crystal	symmetry	case	functional	result
TaW2	C2/m, monoclinic	-	r2SCAN	shortest nearest-neighbor distance 2.735 Å
MgCdZn4O6	-	thin (100)-oriented layer, approximately 13 Å in thickness, {001}-oriented with respect to the parent tetragonal axes	HSE06	calculated energy gap 2.32 eV